When FeNi3Si2 (P-3m1) (at 6 GPa) is calculated with GGA-PBE, the average volume per atom is 11 Å^3/atom.
When TiTaSi4 (titanium tantalum silicide) (#38) is calculated with GGA-PBE, the DOS near EF (about ±0.2 eV) is 0.432 states/eV per atom.
We ran PBE+D3(BJ) on W2MoReSe8 (tungsten molybdenum rhenium selenide) (#6) (uniaxially strained by +1.2% along [100]) and found that its a is 5.985 Å, its b is 3.241 Å, its unit-cell edge length c is 12.68 Å, its calculated density is 8.707 g/cm^3, its average nearest-neighbor distance is 2.533 Å and its distance from molybdenum to the closest atom in its first coordination shell is 2.490 Å.
We ran LDA on LiCdH2 (lithium cadmium hydride) (#123) (at 10 GPa) and found that its average volume per atom is 10 Å^3/atom.